Calculated properties

1. Li2NaKS2 (P4mm, no. 99): hybrid DFT (HSE06) a 4.138 Å, cell parameter along the c axis 7.031 Å, ρ 1.932 g/cm^3, avg. NN distance rNN 2.653 Å
2. HfTi4S4Se6 (P3m1), -2.4% uniaxial strain along [1-100]: HSE06+D3(BJ) electronic density of states near the Fermi level (within about 0.4 eV) 0.168 states/eV per atom, energy relative to the unstrained structure 5.090 meV per atom, longitudinal stress in uniaxial tension (+) or compression (−) -3.445 GPa
3. Sb2Se2Te (R3m, no. 160), [1-100] axis strained uniaxially by -2.4%: SevenNet-l3i5+D3(BJ) (machine-learned potential) (remark: without LO-TO splitting) highest Γ-point phonon frequency 194 cm^-1
4. Al3Ga2InSb6 (P3m1, no. 156): DFT (r2SCAN) calculated electronic band gap 0.3 eV